Calculated properties

hcp Ru (112̄3)[11̄00] symmetric tilt grain boundary containing Si, replacing the most tightly squeezed ruthenium atom, one solute atom for every 0.83 nm² | r2SCAN (remark: this method missed its lab check) | segregation energy from a substitutional site in bulk Ru (negative if bound) -0.21 eV